First-principles data

AlNiCo (I4mm) by PET-OMat-S (machine-learned potential) → average volume per atom 11.5 Å^3/atom
ordered PbS0.5Se0.5 (P4/mmm), (001) biaxial strain, ε = -2.4% by PBE → average volume per atom 27.4 Å^3/atom
ordered Si0.125Ge0.875 (Amm2) by PBEsol → average volume per atom 23.9 Å^3/atom
ZrTiO4 (Cmmm) by LDA → average volume per atom 11.3 Å^3/atom